| Formula | Case | Theory | Remark | Core-level Sb 3d5/2 binding-energy shift (relative to Sb bonded to 3 Si in gaseous Sb(SiMe3)3) [eV] |
|---|---|---|---|---|
| silanol-terminated SiO2 (α-cristobalite, (101) face) with 4.9 single ≡Si–OH sites per nm² | Sb atom (in C8H24GeO2SbSi2; bonded to Ge and 2 Si) of the adsorbed product of the step O-Ge(OMe)3* + Sb(SiMe3)3 → O-Ge(OMe)2(Sb(SiMe3)2)* + SiMe3(OMe) (earlier: Ge(OMe)4 binds at O-H and loses OMe as MeOH), coverage 0.61 per nm² | PBEsol ΔSCF on r2SCAN+rVV10 geometries | not checked against measurements; the product may have lower forms; less sure, as electrons probably drifted into a level that the hole pulls down | 1.02 |